LAK on r2SCAN geometries gives an In atom (bonded to 6 O; 3.44 Å from the defect) at an O vacancy with one H 3.7 Å away (charge -1; as H on metal; the missing O was bonded to 1 In, 1 Ga and 1 Zn; the metals nearest to the vacant site are In at 2.2 Å, In at 2.6 Å, Ga at 3.3 Å, Zn at 3.6 Å and Ga at 3.8 Å) in amorphous In-Ga-Zn oxide (In:Ga:Zn = 2:1:1) (remark: such values missed their lab check, which had only other elements; a learned potential made the glass; it may ionize in a larger cell; metals trap two of the electrons, and in HSE06 such forms are almost never as stable as charge +1; includes a lasting rearrangement of the glass) a quadrupole coupling C_Q of ¹¹⁵In of -135 MHz.
r²SCAN gives an O atom (bonded to 4 Zn at 1.92 to 2.07 Å) in non-crystalline In-Zn oxide of metal composition In:Zn = 1:3 (non-defective cell, melt-quench realization 7) (remark: such values missed their lab check; a learned potential made the glass; the sign means little, as η is near 1) a quadrupole coupling C_Q of ¹⁷O of -2.12 MHz and a field-gradient asymmetry η of 0.90.
ωB97M-V//r2SCAN+rVV10 predicts that CH₃F adsorbate on a bare m-ZrO₂(1̄11) slab (molecular adsorption, coverage 0.75 nm⁻²) (remark: not checked against measurements) has an adsorption energy (negative if bound) of -0.77 eV.
HSE06 on r2SCAN geometries predicts that a Ga atom (bonded to 5 O at 1.86 to 2.11 Å) in amorphous Ga-Zn oxide (Ga:Zn = 1:1) (defect-free, quenched sample 7) (remark: such values missed their lab check; a learned potential made the glass) has a quadrupole coupling C_Q of ⁷¹Ga of 17.3 MHz.